Formula	Space group	Theory	Formation energy from the elements [eV atom⁻¹]
NiEr6I10	P-1, triclinic	r2SCAN+rVV10	-1.38